Computed values

Rb2CaBiI in P4/nmm / rev-vdW-DF2 / net magnetic moment μ 0.00 Bohr magnetons per atom
orthorhombic W2MoMn3B4 in Amm2, no. 38 / r²SCAN / enthalpy of formation -0.42 eV/atom
hexagonal LaPtP in P6_3/mmc, no. 194 / r²SCAN / density 9.52 g/cm3 / E_compound − E_competing phases -90 meV per atom / atomization energy per atom 5.89 eV/atom / density of states at the Fermi energy 0.28 per eV per atom
epsilon-titanium hydride in I4/mmm, no. 139 / r²SCAN / enthalpy of formation -0.54 eV/atom; vs measured: formation enthalpy = -144.3 kJ/mol, or -0.4985 eV/atom (298.15 K)
tetragonal Lu4S5 in I4/m, no. 87 / GGA-PBEsol / cell volume per atom 20.6 A^3/atom
tetragonal RbFeZnAs2 in I-4m2, no. 119 / HSE / calculated band-gap energy 0.90 eV
cubic Tl3NbS4 in I-43m, no. 217 / r2SCAN+rVV10 / enthalpy of formation -0.77 eV/atom
Rh4H3 in Fd-3m / r²SCAN / TDDFT absorption depth at 30.4 nm 12.7 nm / TDDFT absorption depth at 58.4 nm 5.3 nm / reflectance at a wavelength of 30.4 nm from time-dependent density functional theory 1.63 % / reflectance at a wavelength of 58.4 nm from time-dependent density functional theory 16.6 %
Pt5Hg4 in I4/mmm / r²SCAN / calculated band-gap energy 0.00 eV
trigonal Tc2RuC in P-3m1, no. 164 / r²SCAN / net magnetic moment μ 0.00 Bohr magnetons per atom
Rb2LiIrH6 in Fm-3m / r2SCAN+rVV10 / enthalpy of formation -0.40 eV/atom
orthorhombic LiLuSn2Se4 in Cmmm, no. 65 / r2SCAN+rVV10 / cell volume per atom 24.9 A^3/atom
1T-Sc2CCl2, temperature: 600, doping: 21 / r²SCAN / conductivity mass for n-type doping of 10²¹ cm⁻³ at 600 K 0.74 mₑ / Fermi surface complexity factor at an electron concentration of 10²¹ cm⁻³ and 600 K 3.9 / best-axis power factor S²σ at optimal electron doping at 600 K for a relaxation time of 10 fs 68.8 μW/(cm K²) / hole conductivity effective mass at p = 10²¹ cm⁻³ and 600 K 2.35 mₑ / Fermi surface complexity factor at a hole concentration of 10²¹ cm⁻³ and 600 K 1.7 / (S²σ)_max for hole doping along the highest-PF axis (CRTA, τ = 10 fs, T = 600 K) 45.4 μW/(cm K²)
rhombohedral RbScO2 in R-3m, no. 166 / r²SCAN / frequency of the highest optical mode at q = 0 neglecting LO–TO splitting 526 1/cm / wavenumber of the most intense Raman band in the 120–400 cm⁻¹ region 365 1/cm / absolute Raman efficiency of the dominant line in the 120–400 cm⁻¹ window 111.0 10⁻⁹ per cm and steradian / differential Raman cross-section per unit volume summed over all non-LO lines between 120 and 400 cm⁻¹ 111.0 10⁻⁹ per cm and steradian / integrated intensity of the strongest Raman peak between 120 and 400 cm⁻¹ relative to the whole spectrum 89 %
monoclinic AgSb2Se3Cl in C2/m, no. 12 / HSE06 with spin-orbit coupling / Eg,dir − Eg (HSE06+SOC) 0.20 eV / SOC-induced band gap narrowing (HSE06) 0.04 eV
rhombohedral HgNiF6 in R-3, no. 148 / r2SCAN+U / net magnetic moment μ 0.00 Bohr magnetons per atom
orthorhombic Pt3Al5Si in Imm2, no. 44 / r²SCAN / lowest of the three principal plasma energies 6.56 eV / total solar absorptance of a smooth, flat surface 21 % / negative of the ratio of the real to the imaginary part of the permittivity at 633 nm 3.34 / R at 633 nm 87 % / light transmittance τv of a layer of thickness 10 nm under daylight illumination 60 % / absolute reflectance anisotropy between polarizations at 633 nm 1 points
monoclinic CuNbOCl4 in C2, no. 5 / r2SCAN+D4 / density 3.68 g/cm3 / E_compound − E_competing phases 26 meV per atom
Li3RhH4 in I4/mmm / r²SCAN / density 3.49 g/cm3 / E_compound − E_competing phases -20 meV per atom / atomization energy per atom 2.92 eV/atom / density of states at the Fermi energy 0.10 per eV per atom
Y2PtAg in Fm-3m / r²SCAN / density 8.99 g/cm3 / E_compound − E_competing phases 36 meV per atom / atomization energy per atom 5.01 eV/atom / density of states at the Fermi energy 0.61 per eV per atom
orthorhombic CsAgI2 in Cmcm, no. 63 / HSE / calculated band-gap energy 3.24 eV
LuCuSe2 in P3m1 / r²SCAN / net magnetic moment μ 0.00 Bohr magnetons per atom
SrBr2O4 in Fddd, gap: HSE06, wavelength: 589, thickness: 500 / r2SCAN with independent particles and HSE06's gap, at long wavelengths / n(0) (IPA) 1.92 / Δn(ω→0) in the IPA 0.453
rhombohedral KTa(BO3)2 in R-3, no. 148 / r²SCAN / cell volume per atom 12.5 A^3/atom